First-principles data

crystal  system  method  remark  result
OH-functionalized 4H-SiC(0001) with one group on each top-layer Si atom  reaction O-H* + HfCp(NMe2)3 → O-Hf(NMe2)3* + CpH (HfCp(NMe2)3 = (cyclopentadienyl)tris(dimethylamido)hafnium), 0.98 nm² supercell  ωB97M-V//r2SCAN+rVV10  not checked against measurements; on the hexagonally stacked one of this polytype's two terraces; other bonds change too; the gaseous product is hardly bound there  final-state energy with products adsorbed, relative to reactants at infinite separation -0.73 eV
clean W(110)  reaction [C4H9S]* + MoCl5 → Cl* + [C4H9S]MoCl4 at a full inhibitor layer of butanethiol (bound by BuSH → C4H9S* + ½ H2; 6.1 per nm²), 1.48 nm² supercell  r2SCAN+rVV10  not checked against measurements; other bonds change too  final-state energy with products adsorbed, relative to reactants at infinite separation -0.21 eV
native-oxide model for ruthenium consisting of a disordered RuO₂ layer on Ru(0001) with 3.8 OH per square nanometre  reaction Ru(EtCp)2 → C14H17Ru* + H* (by C-H scission; Ru(EtCp)2 = bis(ethylcyclopentadienyl)ruthenium) at a full inhibitor layer of acetic acid (bound by AcOH + OH* → C2H3O2* + H2O; 3.8 per nm²), less one molecule per cell,, 1.57 nm² supercell  optB88-vdW//r2SCAN+rVV10  not checked against measurements; its electronic state is in doubt; one patch of a glass that a learned potential made; the reference layer relaxed to a lower form  final-state energy with products adsorbed, relative to reactants at infinite separation -0.26 eV
a-Si₃N₄ surface bearing 4.3 NH₂ groups and 4.3 NH groups per nm²  reaction [C6H5O]* + Hf(NMe2)4 → NMe2* + [C6H5O]Hf(NMe2)3 (Hf(NMe2)4 = tetrakis(dimethylamido)hafnium) at a full inhibitor layer of phenol (bound by phenol → C6H5O* + H*; 1.7 per nm²), less one molecule per cell,, 1.16 nm² supercell  r2SCAN+rVV10  not checked against measurements; its edge-sharing tetrahedra may be unusually reactive; one patch of a glass that a learned potential made; the slab has a lower form  final-state energy with products adsorbed, relative to reactants at infinite separation -1.36 eV; overall energy change of reaction from isolated reactants to isolated products -0.16 eV
clean Ru(0001)  reaction HfI4 → HfI3* + I* at a full inhibitor layer of bis(dimethylamino)dimethylsilane (bound by SiMe2(NMe2)2 → SiC6H17N2* + ½ H2; 1.9 per nm²), less one molecule per cell,, 1.57 nm² supercell  rev-vdW-DF2//r2SCAN+rVV10  not checked against measurements  final-state energy with products adsorbed, relative to reactants at infinite separation -3.93 eV
monoclinic HfO₂(001) after amination to coverages of 3.8 nm⁻² bridging NH₂ and 3.8 nm⁻² bridging OH  reaction [C4H9S]* + HfCl4 → Cl* + [C4H9S]HfCl3 at a full inhibitor layer of butanethiol (bound by BuSH + NH2* → C4H9S* + NH3; 3.8 per nm²), 1.06 nm² supercell  ωB97M-V//r2SCAN+rVV10  not checked against measurements; in the adsorbed product the ligand only bridges to the surface; the slab has a lower form  final-state energy with products adsorbed, relative to reactants at infinite separation 0.07 eV
a-WO₃ with 4.1 OH/nm² (W native oxide model)  reaction [C2H5O]* + MoCl5 → Cl* + [C2H5O]MoCl4 at a full inhibitor layer of ethanol (bound by EtOH + OH* → C2H5O* + H2O; 3.4 per nm²), 1.46 nm² supercell  optB88-vdW//r2SCAN+rVV10  not checked against measurements; one patch of a glass that a learned potential made  overall energy change of reaction from isolated reactants to isolated products 0.14 eV
amorphous SiO₂ with 4.1 OH per 100 Å² of surface  reaction O-H* + AlHMe2 → O-AlHMe* + CH4 (AlHMe2 = hydridodimethylaluminium), 1.45 nm² supercell  rev-vdW-DF2//r2SCAN+rVV10  not checked against measurements; one patch of a glass that a learned potential made; the slab has a lower form  overall energy change of reaction from isolated reactants to isolated products -2.67 eV
clean Cu(110)  reaction MoCl5 → MoCl5* (between the inhibitors) at a full inhibitor layer of aniline (bound by aniline → C6H6N* + ½ H2; 3.7 per nm²), 1.08 nm² supercell  r2SCAN+rVV10  not checked against measurements  final-state energy with products adsorbed, relative to reactants at infinite separation -1.83 eV
amorphous MoO3 with 4.1 OH per nm² (a model of molybdenum's native oxide), carrying the product of O-H* + Mo(NtBu)2(NMe2)2 → O-Mo(NtBu)2(NMe2)* + HNMe2  reaction Mo(NtBu)2(NMe2)* + H2 → MoH(NtBu)(NHtBu)(NMe2)*, 1.46 nm² supercell  rev-vdW-DF2//r2SCAN+rVV10  not checked against measurements; one patch of a glass that a learned potential made  final-state energy with products adsorbed, relative to reactants at infinite separation -0.30 eV
OH-covered wurtzite CoO(0001) (5.7 bridging OH/nm²) as a model for the native oxide on Co  reaction MoO2Cl2 → MoO2Cl* + Cl* at a full inhibitor layer of 3-hexyne (bound by hexyne + H* → C6H11*; 2.8 per nm²), 1.40 nm² supercell  HSE06-D3(BJ)//r2SCAN+rVV10  not checked against measurements; other bonds change too  final-state energy with products adsorbed, relative to reactants at infinite separation -1.44 eV
pristine C54-TiSi₂(001)  reaction C5H4N* + H2 → pyridine + H* at a full inhibitor layer of pyridine (bound by pyridine → C5H4N* + H*; 3.8 per nm²), 1.57 nm² supercell  rev-vdW-DF2//r2SCAN+rVV10  r2SCAN+rVV10 missed its lab check on layers' densities and losses; other bonds change too; the slab has a lower form  final-state energy with products adsorbed, relative to reactants at infinite separation 0.49 eV; overall energy change of reaction from isolated reactants to isolated products 1.77 eV; desorption energy of the gaseous by-product 1.28 eV
H-passivated Ge(100)-2×1 with each dimer atom bonded to one H  reaction Ge-H* + HfCl4 → Ge-HfCl3* + HCl, 1.28 nm² supercell  ωB97M-V//r2SCAN+rVV10  not checked against measurements  final-state energy with products adsorbed, relative to reactants at infinite separation 0.71 eV; overall energy change of reaction from isolated reactants to isolated products 1.12 eV; desorption energy of the gaseous by-product 0.41 eV
hydroxylated m-ZrO₂(1̄11) with 4.5 bridging OH/nm²  reaction MoCl5 → MoCl4* + Cl* at a full inhibitor layer of ethanol (bound by EtOH + OH* → C2H5O* + H2O; 4.5 per nm²), 1.33 nm² supercell  rev-vdW-DF2//r2SCAN+rVV10  not checked against measurements; in the adsorbed product the ligand only bridges to the surface  final-state energy with products adsorbed, relative to reactants at infinite separation -0.75 eV
amorphous Al₂O₃ with 7.2 OH per 100 Å² of surface  reaction SiMe2Cl2 → SiMe2Cl* + Cl* (with one of the surface's OH pulled off it and onto the Si in the product's settled form, so that the unit has no bond to the surface; SiMe2Cl2 = dichlorodimethylsilane), 1.11 nm² supercell  optB88-vdW//r2SCAN+rVV10  not checked against measurements; a product has no bond to the surface, and might desorb; one patch of a glass that a learned potential made; the slab has a lower form  reaction energy before product desorption, relative to the separated reactants, with the surface annealed -1.42 eV
clean Mo(110)  reaction HfCp2Me2 → C12H15Hf* + H* (by C-H scission; HfCp2Me2 = bis(cyclopentadienyl)dimethylhafnium), 1.12 nm² supercell  r2SCAN+rVV10  not checked against measurements; other bonds change too  final-state energy with products adsorbed, relative to reactants at infinite separation -3.96 eV
bare CoSi2(111), ending in a Si-Co-Si trilayer  reaction MoCl5 → MoCl4* + Cl* at a full inhibitor layer of butanethiol (bound by BuSH → C4H9S* + H*; 3.6 per nm²), 1.10 nm² cell  optB88-vdW//r2SCAN+rVV10  not checked against measurements; a product has no bond to the surface, and might desorb  final-state energy with products adsorbed, relative to reactants at infinite separation -1.65 eV
bare TiN(100)  reaction [CH3O]* + Mo(CO)6 → [CH3O]Mo(CO)5* + CO at a full inhibitor layer of trimethoxy(phenyl)silane (bound by SiPh(OMe)3 → SiC8H11O2* + CH3O*; 1.1 per nm²), 1.78 nm² cell  r2SCAN+rVV10  not checked against measurements  final-state energy with products adsorbed, relative to reactants at infinite separation 0.36 eV
clean distorted cubic-phase TaN(100)  reaction RuCpEt(CO)2 → Ru(C5H5)(CO)2* + Et* (RuCpEt(CO)2 = dicarbonyl(cyclopentadienyl)(ethyl)ruthenium), 1.54 nm² supercell  optB88-vdW//r2SCAN+rVV10  not checked against measurements; a structure isn't fully relaxed; its electronic state is in doubt; the ideal slab's distortion is peculiar to this cell  reaction energy before product desorption, relative to the separated reactants, with the surface annealed -3.77 eV